[ωB97M-V//ωB97X-D3(BJ)] PtCl2(CO)2 + Si2H6 → Pt(SiH3)Cl(CO)2 + SiH3Cl (silylation, gas phase) (remark: not checked against measurements; a far lower saddle may exist): ΔHTS (298 K, singlet, step 2 of 2, vs. separated reactants) = 10.3 kJ mol⁻¹